First-principles data

1. ZnIn2O4 (R3m): r2SCAN+D3(BJ) (remark: without LO-TO splitting) highest zone-center phonon 654 cm⁻¹